DFT results

formula & symmetry & case & functional & remark & result \\
\hline
bare Rh(111) & - & ordered monolayer of the thiol C12H26S (R-SH → RS* + ½ H2, R = dodecyl), 4.6 molecules per nm², 2 per cell & optB88-vdW on rev-vdW-DF2 geometries & not checked against measurements & grafting energy per molecule from the vapour onto the ungrafted surface (favourable when negative) -3.27 eV \\
non-crystalline HfO2 layer over a non-crystalline In3GaZn2O8 underlayer & - & Zn atom (bonded to 4 O at 1.88 to 2.03 Å; 1.3 Å into the amorphous HfO2 from the interface) in a stack & PBEsol ΔSCF on HSE06 geometries & atoms' shifts narrowly missed their lab check; one small model of the interface; includes this model's interface dipole & Zn 2p BE shift (reference: mean peak position inside the amorphous In3GaZn2O8 film) 0.03 eV; Zn 2p BE shift due to initial-state effects, relative to the average BE inside the a-In3GaZn2O8 layer 0.07 eV; total minus initial-state Zn 2p core-level shift (both relative to the mean line inside the amorphous In3GaZn2O8) -0.04 eV \\
5-layer stack of WSe2 in AbA BcB CbC BcB CaC stacking & - & atomic planes listed from the bottom, A/B/C for anions and a/b/c for cations & optB86b-vdW & not checked against measurements & mean electrostatic potential at the atomic positions in layer 2 referenced to that in layer 1 (bottom layer counted first) -40.3 mV; mean electrostatic potential at the atomic positions in layer 3 referenced to that in layer 2 (bottom layer counted first) -1.0 mV; mean electrostatic potential at the atomic positions in layer 4 referenced to that in layer 3 (bottom layer counted first) -0.7 mV; mean electrostatic potential at the atomic positions in layer 5 referenced to that in layer 4 (bottom layer counted first) -57.6 mV \\
amorphous InGaZnO_x (In/Ga/Zn molar ratio 5/1/3) & - & O atom (bonded to 2 In and 2 Zn at 1.99 to 2.26 Å), pristine, quenched model 3 & LAK on r²SCAN geometries & such values missed their lab check; a learned potential made the glass & nuclear quadrupole coupling constant C_Q of ¹⁷O -2.90 MHz \\
otherwise H-terminated 4H-SiC(000-1) with bilayer steps & - & reaction CH3* + H* → CH2* + H2(g) (elimination from an adsorbed fragment; the group's H leaves with the other site's H, and its C atom bonds to that site) at an atom of a step's edge and a top atom bonded to it (Si-CH3 and C-H), surface cell area 2.62 nm² & ωB97M-V//r²SCAN+rVV10 & not checked against measurements & barrier height 4.96 eV; reverse reaction barrier relative to the adsorbed product state 1.66 eV \\
C & Fd-3m & Mo on C's site, net spin 2 μB at charge 0 and 1 μB at charge -1 & DD-r²SCAN & such values missed their lab check & relaxation energy in charge state 0, from the equilibrium geometry of charge state -1 0.03 eV; dimensionless Huang–Rhys coupling constant S for the defect relaxing in charge state 0 from its charge -1 geometry 0.33; effective vibrational quantum ħΩ at charge 0 along the generalized coordinate Q between charge states 0 and -1 85 meV; relaxation energy in charge state -1, from the equilibrium geometry of charge state 0 0.03 eV; dimensionless Huang–Rhys coupling constant S for the defect relaxing in charge state -1 from its charge 0 geometry 0.33; effective vibrational quantum ħΩ at charge -1 along the generalized coordinate Q between charge states 0 and -1 85 meV \\
a-InGaO (In:Ga = 1:5) & - & O atom (bonded to 3 Ga at 1.86 to 1.90 Å), pristine, quenched model 2 & r²SCAN with semicore states & such values missed their lab check; a learned potential made the glass & nuclear quadrupole coupling constant C_Q of ¹⁷O 4.76 MHz \\
bare (0001) face of ruthenium & - & reaction WCl5 → WCl3* + Cl* + Cl* (in which further bonds part too), A = 1.01 nm², P = 10 Pa & transition-state theory on rev-vdW-DF2//r²SCAN+rVV10 & this method missed its lab check on sticking probabilities; other bonds change too & log10 kr (reverse reaction, kr in s⁻¹) at 250 °C 4.3 \\